Computed values

derived from the study of a defect (r2SCAN, against HSE06's band edges), and from the study of self-trapping (r2SCAN, with the carrier's self-interaction removed) gives SnTiHf2O8 [P2, No. 3] a ΔE for replacing h⁺ with H⁺ of -1.72 eV.
r2SCAN+D4 predicts that 1T-CrTe2 [P-3m1] has a calculated band-gap energy of 0.0 eV.
r2SCAN+rVV10 gives AgLi2I3 [C2/m, No. 12] a volume of 27 Å^3/atom.
r2SCAN+rVV10 gives Cd20Li3SbSe24 [R3, No. 146] a net magnetic moment μ of 0.0 μB/atom.
r2SCAN, against HSE06's band edges gives interstitial F in cubic La2O3 [Ia-3] a donor energy level below the bottom of the conduction band of 3.88 eV, an energy separation between the deepest defect level and the nearest band edge of 1.05 eV and an EA − EV of 1.05 eV.
r2SCAN+U gives W6Y5O26 [P-1, No. 2] (remark: the magnetic order is undecided) a net magnetic moment μ of 0.0 μB/atom.
r²SCAN predicts that Fe4Co [I4/mmm] has a largest local moment of 2.90 μB, a magnetization of 2.51 T, a modulus of the electron spin polarization P(EF) of 39 % and an energy of the lowest non-ferromagnetic order relative to the ferromagnetic state of 151 meV per magnetic atom.
r²SCAN gives V31YC32 [Pm-3m, No. 221] a volume of 9 Å^3/atom.
r2SCAN+rVV10 predicts that alpha-LiSiON has a volume of 10 Å^3/atom.
r²SCAN predicts that Pd2Ce3O8 [I4/mmm, No. 139] has a crystal density of 7.37 g/cm³, a decomposition energy (negative if stable) of 71 meV atom⁻¹ and an atomisation energy per atom of 5.98 eV atom⁻¹.
HSE06 predicts that Mo2W3O15 [Cc, No. 9] has a calculated band-gap energy of 3.6 eV.
r²SCAN predicts that LuIr4B4 [P42/n] has a volume of 13 Å^3/atom.